Simulation summary

Within r²SCAN, Ga2InIr2NiZr3 (Amm2) is found to have a lightness in the CIE L*a*b* color space of 77, an a* of 1, a b* value of -1 and a chroma (C*ab) of 2.

Within r²SCAN, Al6ZnNi5 (Cmmm) is found to have a lightness in the CIE L*a*b* color space of 77, an a* of -3, a b* value of -2 and a chroma (C*ab) of 4.

Within r²SCAN, Ca4RhZn (C2/c) is found to have a lightness in the CIE L*a*b* color space of 82, an a* of 0.00, a b* value of 8 and a chroma (C*ab) of 8.

Within r²SCAN, AlZn (P4/nmm) is found to have a lightness in the CIE L*a*b* color space of 92, an a* of -2, a b* value of -4 and a chroma (C*ab) of 4.

Within r²SCAN+rVV10, La4SnPTe2 (P2/m) is found to have a lightness in the CIE L*a*b* color space of 63, an a* of -3, a b* value of -3 and a chroma (C*ab) of 4.

ZnAuSr (C2/m) was studied in r²SCAN, where its lightness in the CIE L*a*b* color space equals 80, its a* equals -1, its b* value equals -5 and its chroma (C*ab) equals 5.

Ir3Mo2B5 (Imm2) was studied in r²SCAN, where its lightness in the CIE L*a*b* color space equals 78, its a* equals 1, its b* value equals 0.00 and its chroma (C*ab) equals 1.

Within r²SCAN, ZnRe2Hf3 (P4/mmm) is found to have a lightness in the CIE L*a*b* color space of 72, an a* of -1, a b* value of -8 and a chroma (C*ab) of 8.

Within r²SCAN, SnAlCa2 (P21/m) is found to have a lightness in the CIE L*a*b* color space of 73, an a* of 2, a b* value of 1 and a chroma (C*ab) of 2.

Within r²SCAN, Ag2Mg10Y (Fmmm) is found to have a lightness in the CIE L*a*b* color space of 88, an a* of 0.00, a b* value of -3 and a chroma (C*ab) of 3.

Zn2MgBa (Pnma) was studied in r²SCAN, where its lightness in the CIE L*a*b* color space equals 83, its a* equals -1, its b* value equals 1 and its chroma (C*ab) equals 1.

Within r²SCAN, Ga2Ca3GeSi (Imm2) is found to have a lightness in the CIE L*a*b* color space of 72, an a* of -1, a b* value of -3 and a chroma (C*ab) of 3.

Pt3TiY2Si4 (P-4m2) was studied in r²SCAN, where its lightness in the CIE L*a*b* color space equals 76, its a* equals 1, its b* value equals 4 and its chroma (C*ab) equals 4.

Within r²SCAN, GaNi2Mg (P4/mmm) is found to have a lightness in the CIE L*a*b* color space of 73, an a* of 1, a b* value of 8 and a chroma (C*ab) of 8.

Within r²SCAN, In6AgY (Cmmm) is found to have a lightness in the CIE L*a*b* color space of 90, an a* of 0.00, a b* value of 2 and a chroma (C*ab) of 2.

Rh6Th2B (Fm-3m) was studied in r²SCAN, where its lightness in the CIE L*a*b* color space equals 71, its a* equals 6, its b* value equals -3 and its chroma (C*ab) equals 7.